Computed values

formula  symmetry  case  functional  hole mass (harmonic mean over directions) [m_e]
C14H12O8S4  P-1  -0.5% uniaxial strain along [001]  r2SCAN+D3(BJ)  2.192